We ran HSE06 on As on Ge's site next to As on Ge's site in rutile GeO2 in P42/mnm (remark: shallow levels aren't counted) and found that its max. stable charge state is 2 e and its minimum stable charge is 0 e.
When an Y atom occupying an Al lattice site in 2H-AlN is calculated with HSE06 (remark: shallow levels aren't counted), the max. stable charge state is 1 e and the minimum stable charge is 0 e.
When a Ge atom occupying a Si lattice site next to an interstitial F atom in 4H-SiC in P63mc is calculated with HSE06 (remark: shallow levels aren't counted), the max. stable charge state is 1 e and the minimum stable charge is -1 e.
When a Ga atom occupying a Zr lattice site in monoclinic ZrO2 in P21/c is calculated with HSE06 (remark: the host may rearrange around Ga_Zr(+2); shallow levels aren't counted), the max. stable charge state is 2 e.